compound; symmetry; theory; width of the hyperbolic frequency range [eV]; ⟨ε_2^inter⟩ (800–2500 nm)
CaCuIn5; P4/mmm, #123; r2SCAN; 0.00; 45
CaLaPd4Al2; P-6m2, #187; r2SCAN; 0.00; 32
IrZnBi; I4/mmm; r2SCAN; 0.00; 42
MgAg3Zn2; P4/mmm, #123; r2SCAN; 0.00; 18
NbNi4B2; Cmmm, #65; r2SCAN; 0.00; 49
Ca2Rh4InAs3; P-4m2, #115; r2SCAN; 0.00; 40
La3PdPt2Pb3; P-62m, #189; r2SCAN; 0.00; 36
La8RhZn2; C2/m, #12; r2SCAN; 0.00; 52
HfTi2Si; Cmcm, #63; r2SCAN; 0.00; 31
CaAg2Zn2; I4/mmm, #139; r2SCAN; 0.00; 44
Ta5Nb4Pt; P4/mmm; r2SCAN; 0.00; 51
Mn2AuC; P63/mmc, #194; r2SCAN; 0.00; 56